First-principles data

compound  space group  case  functional  remark  average Si–P bond length (4 bonds of the defect Si, 64-site supercell, single k-point) [Å]
zinc-blende indium phosphide  F-43m, No. 216  cadmium-silicon pair (CdIn–SiIn), q = 0, point group Cs  RPBE at r2SCAN's lattice  further local modes may be missing  2.307